crystal; symmetry; theory; remark; highest spin moment of any atom [μ_B]
Ba2CuTeO6; No. 139; HSEsol; -; 0.782
Mn3HgSe2Te2; No. 156; HSE06; not the ground state; 4.566